Calculations on Cd1 Hg1 Mg1 Te4 Zn1 (I4̄, no. 82) with MACE-MPA-0+D3(BJ) (machine-learned potential) yield an elastic-constant Debye temperature T_D of 159.9 K. Calculations on Bi1 P1 Pd4 (Cm, no. 8) with PET-MAD-S 1.6 (machine-learned potential) yield an elastic-constant Debye temperature T_D of 170.1 K. Calculations on Cu4 Ge1 Mg2 Se8 Si1 (Amm2, no. 38) with PET-OMAD-S+D3(BJ) (machine-learned potential) yield an elastic-constant Debye temperature T_D of 244.9 K. With GGA-PBEsol, we obtain for Cu1 Sr1 Zn3 (Cmcm, no. 63) an elastic-constant Debye temperature T_D of 201.4 K. With GGA-PBEsol, we obtain for Ti3C2N (Immm) an elastic-constant Debye temperature T_D of 987.6 K. With GGA-PBEsol, we obtain for B4 Ni1 Zr1 (Cmmm, no. 65) an elastic-constant Debye temperature T_D of 836.9 K. Calculations on In1 Se6 Tl1 Zn3 (R3, no. 146) with PET-OMat-S+D3(BJ) (machine-learned potential) yield an elastic-constant Debye temperature T_D of 209.8 K. With HSE06 hybrid DFT, we obtain for Cd1 Hg1 S1 Se2 Zn1 (P1, no. 1) an elastic-constant Debye temperature T_D of 208.3 K. Calculations on Li3 Nb1 O4 (Pmn2₁, no. 31) with GGA-PBEsol yield an elastic-constant Debye temperature T_D of 420.0 K. With rigid-ion Morse (force field), we obtain for Mg4 Ni3 O8 Zn1 (P6̄m2, no. 187) an elastic-constant Debye temperature T_D of 477.7 K. With MACE-MPA-0+D3(BJ) (machine-learned potential), we obtain for YAgSTe (P21) an elastic-constant Debye temperature T_D of 231.0 K. Calculations on Sr4CaBi2O2 (P4/mmm) with r2SCAN meta-GGA yield an elastic-constant Debye temperature T_D of 248.8 K. Calculations on La2 O6 Sc1 Y1 (R3, no. 146) with HSE06 hybrid DFT yield an elastic-constant Debye temperature T_D of 410.4 K. With MACE-MPA-0 (machine-learned potential), we obtain for Ag3 Ni5 (Fmmm, no. 69) an elastic-constant Debye temperature T_D of 326.2 K. With PET-OMAD-S (machine-learned potential), we obtain for Cd4HgS2Te3 (Cm) an elastic-constant Debye temperature T_D of 165.6 K. Calculations on Be1 S3 Se1 Zn3 (R3m, no. 160) with HSE06 hybrid DFT yield an elastic-constant Debye temperature T_D of 381.0 K. With r2SCAN meta-GGA, we obtain for B1 Ga2 N2 P1 (Imm2, no. 44) an elastic-constant Debye temperature T_D of 710.0 K. With GGA-PBEsol, we obtain for Ir2ZnGa (P4/mmm) an elastic-constant Debye temperature T_D of 361.8 K. With GGA-PBEsol, we obtain for Ti3In2Se6 (C2/m) an elastic-constant Debye temperature T_D of 258.0 K. Calculations on Al4ZrTi2O12 (R-3) with SevenNet-l3i5 (machine-learned potential) yield an elastic-constant Debye temperature T_D of 768.5 K. With GGA-PBEsol, we obtain for Al1 Ir1 Rh1 Ti1 (Imm2, no. 44) an elastic-constant Debye temperature T_D of 446.4 K. With PET-OMat-S (machine-learned potential), we obtain for Ag4 As1 Sb3 Se8 (R3̄m, no. 166) an elastic-constant Debye temperature T_D of 195.3 K. With PET-OMat-S (machine-learned potential), we obtain for Ba1 Ca3 Sn4 Zn4 (C2/m, no. 12) an elastic-constant Debye temperature T_D of 254.4 K. With GGA-PBEsol, we obtain for Au3 Bi1 Ca4 (R3̄m, no. 166) an elastic-constant Debye temperature T_D of 178.7 K. Calculations on B3 C1 Ga4 V8 (R3m, no. 160) with SevenNet-l3i5 (machine-learned potential) yield an elastic-constant Debye temperature T_D of 385.7 K. Calculations on MgPbSSe (P2/m) with GGA-PBEsol yield an elastic-constant Debye temperature T_D of 268.5 K. With GGA-PBEsol, we obtain for C4 Mo1 W3 (Imm2, no. 44) an elastic-constant Debye temperature T_D of 684.1 K. Calculations on Ba3 Ga2 Ge2 (Immm, no. 71) with GGA-PBEsol yield an elastic-constant Debye temperature T_D of 215.1 K. Calculations on Pd3Se4 (C2/m) with GGA-PBEsol yield an elastic-constant Debye temperature T_D of 228.5 K. Calculations on Ge1 In1 La3 (Fmmm, no. 69) with PET-MAD-S 1.6 (machine-learned potential) yield an elastic-constant Debye temperature T_D of 208.9 K. With GGA-PBEsol, we obtain for C1 Hf5 N4 (C2/m, no. 12) an elastic-constant Debye temperature T_D of 522.2 K. With GGA-PBEsol, we obtain for Cd1 Hg5 Se6 (P31m, no. 157) an elastic-constant Debye temperature T_D of 148.0 K.